According to r2SCAN+rVV10, AlNi5SeS (No. 63) has a ρ of 6.455 g/cm³, an average distance from each atom to its closest neighbor of 2.271 Å, a cell parameter a of 4.986 Å, a unit-cell edge length b of 17.85 Å, a unit-cell edge length c of 4.988 Å and an average nearest-neighbor distance around Se (CN = 4) of 2.309 Å.

At the BEEF-vdW level, Sn2Zn (No. 225) (remark: doubtful) shows a D(E) averaged from about 0.4 eV below to about 0.4 eV above E_F of 0.361 states/eV per atom.

According to GGA-PBEsol, neutral Fe on the Al site in Al2CuIr2FeTi2 (No. 115) (relative to the pure elements, supercell of 32 atoms) has a defect formation enthalpy ΔH_f of 2.0 eV.

According to GGA-PBEsol, the (101) surface of MnFe4Ni5 (P4/m) (8.9 Å film) has a vacuum work function of 4.3 eV.

At the HSE06+D3(BJ) level, a sheet of HgVO3 (P-1) (1 layer) shows a calculated energy gap of 3.4 eV.

At the MACE-MPA-0 (machine-learned potential) level, Zr4CaSr3N8 (No. 12) shows an average volume per atom of 14 A^3/atom.

At the SOGGA level, Nb-site Pb (site 1 of 3) in Nb3Zr3C2N4 (No. 99) (substituted fraction x = 1/12) (remark: doubtful: it includes the strain energy of another functional's geometry) shows a substitutional energy of 5.9 eV.

According to r²SCAN, PtLaMg2 (No. 63) has a formation energy of -0.8 eV per atom.

According to DFT-LDA, Zn substituting for In (next to 3 In and 6 La) in La3Co2In4 (P3) (1 in 12) (remark: doubtful: it includes the strain energy of another functional's geometry) has a substitutional energy of 0.2 eV.

According to BEEF-vdW, Ag3MgCa2(10-10) surface (No. 164) (film 13.0 angstroms in thickness) (remark: doubtful) has a D(E) averaged from about 0.2 eV below to about 0.2 eV above E_F of 0.585 states/eV per atom.

According to HISS, Al4Mg2Sr3 (No. 12) has a calculated energy gap of 0.0 eV.

At the GGA-PBEsol level, ScIrCoSn (F-43m) shows a magnetization M of 0.3 μB/atom.

According to r²SCAN, neutral Sn on the Ga site in Sn4GaMg3 (No. 47) (supercell of 32 atoms) has a D(E) averaged from about 0.4 eV below to about 0.4 eV above E_F of 0.425 states/eV per atom.

At the r2SCAN+D3(BJ) level, Te2O3ClF (No. 1) shows an electron effective mass of 0.71 m0.

According to PET-OMat-S (machine-learned potential), AlInAg2Sc4 (No. 166) (remark: without LO-TO splitting) has a highest Γ-point phonon frequency of 263 cm-1.

According to r2SCAN+SOC, Ag-site Cd (site 1 of 2) in Zn12Ag3Ti (No. 123) (substituted fraction x = 1/6) has a D(E) averaged from about 0.4 eV below to about 0.4 eV above E_F of 0.296 states/eV per atom.